diffusion of the pair of substitutional Al and a vacancy on Si sites along the coincidence interface of tetragonal WSi2(110) with Ti-terminated TiN(111) (matched at 4:9 surface cells, rotated by 0.2°, TiN strained by 1.2% and 0.4%) was studied in GGA-PBEsol (remark: the same calculation in r2SCAN missed its lab check; an idealized interface), where its E_seg relative to the same defect in bulk WSi2 (negative = bound) equals -0.37 eV.